amorphous porous organosilicate (SiCOH) with a 2:3 molar ratio of methyl groups to silicon (Si₂₇C₁₈O₄₅H₅₄ structural model), one Cl2 molecule by transition-state theory on r2SCAN on r2SCAN+rVV10 geometries (remark: not checked against measurements; the glass is a bond-switching model; may hold only below about 10^4 Pa; for the intact gas, which may also react with the glass; uncertain by an order of magnitude or more; a real film may be far more permeable; in some cells what the saddle joins is unconfirmed, or one of the path's saddles is unconfirmed, so the barrier may be too low, or the top is approximate, as no saddle converged, or a lower path may be missing, or the barrier is only a lower bound for its path) -> base-10 logarithm of the dilute-gas permeability P in mol/(m s Pa) at 25 °C, median across 5 cells -13.9